Computed values

compound, space group, case, functional, lowest q = 0 optical phonon frequency ν_opt (minus sign if imaginary) [cm⁻¹]
ordered AlAs0.5Sb0.5, P4/mmm, pressurized to 2 GPa, DFT-PBEsol, -53.06
rock-salt scandium nitride, -, "(001) plane strained biaxially by +4.5%, remaining dimensions unchanged", DFT-PBEsol, 151.8
FeCoB, Ima2, -, MACE-MPA-0 (machine-learned potential), 149.1
Cd2PI, R3m, "(0001) plane strained biaxially by +1.5%, remaining dimensions unchanged", DFT-PBEsol, 34.22